Computed values

Compound	Symmetry	Case	Method	Remark	CBM depth below vacuum [eV]	experimental value
monoclinic PbCd2SeTe2	Cm, No. 8	(010) surface, 11.3 Å film	r2SCAN	-	3.51	-
VSe2	-	two-dimensional structure	HLE16	-	7.03	-
rhombohedral TiCl2	R3m, No. 160	two-dimensional structure, 2 layers	LDA	-	3.64	-
monoclinic Ba5Bi2O2	C2/m, No. 12	(010) surface, 8.3 Å film	PBEsol+D3	-	1.39	-
Hg2As3Br	C2/c	(100) surface, 8.0 Å film	HSE06	-	3.51	-
tetragonal BeGeN2	I-42d, No. 122	(110) surface, 5.9 Å film	r2SCAN	-	3.72	-
monoclinic TiSiO4	P21/c, No. 14	(010) surface, 8.8 Å film	LAK	-	5.38	-
tetragonal Mg2CdZnO4	I-42m, No. 121	(100) surface, 9.4 Å film	LDA	-	6.19	-
rhombohedral Cs2K2CdP2	R-3m, No. 166	(11-20) surface, 14.4 Å film	PBEsol	-	2.12	-
TiGeN2O	Cc	(010) surface, 9.0 Å film	HSE06	-	2.85	-
BaCdBiF	-	(100)-oriented slab, about 9 Å thick (on the ordered crystal's own axes), with Sb for the outermost Bi	HSE06	-	2.04	-
orthorhombic Sn2Ge3C	Imm2, No. 44	(100) surface, 9.7 Å film	r2SCAN	-	4.44	-
AuAlS2	P2/c	(110) surface, 15.7 Å film	HISS	-	5.09	-
Y4N2STe2	C2/m	(110) surface, 11.1 Å film	r2SCAN+D3(BJ)	-	3.12	-
tetragonal zircon BiVO4	I41/amd	(100) surface, 11.0 Å film	rev-vdW-DF2	-	5.04	-
monoclinic InSnI3	C2/m, No. 12	(110) surface, 17.2 Å film	r2SCAN	-	3.71	-
orthorhombic-I HfO2	Pbca	(010) surface, 5.0 Å film	N12	-	3.17	HfO2 (phase not stated): electron affinity 2.5 eV
YScIn2N4	I-4m2	(100) surface, 11.8 Å film	PBEsol	-	3.10	-
2H-BaNiO3	P63/mmc	(11-20) surface, 8.4 Å film	PBEsol	-	4.38	-
tetragonal SrSeO4	I41/a, No. 88	(001) surface, 6.1 Å film	HSE03	-	2.71	-
tetragonal Bi2O2ClBr	P4mm, No. 99	two-dimensional structure, 2 layers	r2SCAN+rVV10	doubtful	4.71	-
monoclinic CsO3	P21/c, No. 14	(001) surface, 7.7 Å film	LDA	-	3.36	-
KTlCdSnTe4	I222	(010) surface, 16.8 Å film	r2SCAN	-	4.28	-
trigonal HgSnS	P3m1, No. 156	(11-20) surface, 7.9 Å film	HSE12	-	3.40	-